crystal; symmetry; method; result
TiZr3O8; P21/c; r²SCAN+rVV10; enthalpy of formation -3.66 eV atom⁻¹
In4Bi3Sb; Fm-3m; HSE06, intrinsic part, bands filled at 300 K; "HSE06 SHC 205 ħ/e S/cm; SHC for spin along the spin-current direction (HSE06) 0 ħ/e S/cm"